First-principles data

According to DD-RSH-CAM, a Sr-on-Ga substitution (SrGa) in GaSb (gallium antimonide) has a distance from the Sr atom to its nearest neighbour, Sb (charge +1) of 3.09 Å, a displacement of the Sr atom from the lattice site (charge +1) of 1.43 Å, a distance from the Sr atom to its nearest neighbour, Sb (charge 0) of 3.07 Å, a displacement of the Sr atom from the lattice site (charge 0) of 1.39 Å, a distance from the Sr atom to its nearest neighbour, Sb (charge -1) of 2.98 Å and a displacement of the Sr atom from the lattice site (charge -1) of 2.07 Å.